First-principles data

| Crystal | Symmetry | Theory | Remark | Formation enthalpy [eV atom⁻¹] |
|---|---|---|---|---|
| Ga4GeSb2Te | I-42m, No. 121 | HSE06 | doubtful: it includes the strain energy of another functional's geometry | -0.25 |